## SnPtO4 [C2/m, #12], freestanding sheet, 2 layers
optB86b-vdW results
electron affinity χ: 5.31 eV

## Ti3W2Zn, (110) film, about 9 Å thick, with Zr for the outermost Ti
DFT-PBEsol results
workfunction: 4.26 eV

## MgCu2SnTe4 [I-42m, #121], Sn-site Bi (Bi_Sn), 1 in 4
DFT-HSE06 results
substitution energy: 1.04 eV

## NbSn3S8 [P2/m, #10], freestanding sheet, 2 layers
mTASK results
workfunction: 5.55 eV

## Fe6Pt3PdNi2 [P4/mmm, #123], Fe-site Cr (Cr_Fe) (site 1 of 3), 4.17% Cr
DFT-PBEsol results
remark: doubtful
DOS within ~0.4 eV of EF: 0.840 states/eV per atom
spin polarisation near the Fermi level: -43.23 %
net magnetic moment of the simulation cell (spin only): 71.42 μB
maximum local spin moment: 2.897 μB

## Ga4Al2P3Sb3 [Pm, #6], neutral Sb-site vacancy (V_Sb) (next to 1 Al and 3 Ga), 24-atom cell, from the pure elements
r2SCAN+D3(BJ)-ATM results
remark: doubtful
energy of formation: 2.94 eV

## Cs2AgCoCl6 [P-3m1, #164]
DFT-r2SCAN results
volume: 28.7 A^3/atom

## BiSb3Te6, thin (010)-oriented layer, about 8 Å thick (on the ordered crystal's own axes), with Se for the outermost Te
DFT-HSE06 results
computed band gap: 1.03 eV

## WFe5Al4 [P4/mmm], (101) surface, 11.3 Å film
DFT-r2SCAN results
net magnetization: 0.57 μ_B/atom

## Mn4Co5Pd [P4/mmm]
DFT-PBEsol results
DOS within ~0.4 eV of EF: 1.083 states/eV per atom
spin polarisation near the Fermi level: 34.78 %
maximum local spin moment: 2.698 μB

## dimagnesium carbide [Fm-3m, #225]
DFT-HSE06 results
unit-cell edge length a: 5.414 Å
volumetric mass density: 2.537 g/cc
average nearest-neighbor distance: 2.344 Å
separation of the closest pair of atoms: 2.344 Å
experiment: density = 2.503 g/cm³ (cubic)

## Ra2YOsO6 [Fm-3m], S substituting for O, 1 in 18
PBE0-1/3 results
remark: not the ground state
computed largest eigenvalue gap in the neighborhood of the Fermi level: 3.159 eV
computed ε(lowest unoccupied) − ε(highest occupied): 3.159 eV
net magnetic moment of the simulation cell (spin only): 9 μB
maximum local spin moment: 1.731 μB

## Rh4LiSn7 [C2/m, #12], close pair
DFT-HSE06 results
remark: doubtful: it includes the strain energy of another functional's geometry
E_int of the pair (< 0 for attraction): 0.222 eV

## Nb2WSi6 [C222, #21]
LDA (VWN) results
DOS within ~0.4 eV of EF: 0.308 states/eV per atom

## MoRuAl [I4mm], (110) surface, 4.2 Å film
r2SCAN+SOC results
DOS within ~0.2 eV of EF: 0.805 states/eV per atom

## Cu2GeSSe2 [Cm, #8], S-site P (P_S), 1 in 6
N12 results
substitution energy: 0.35 eV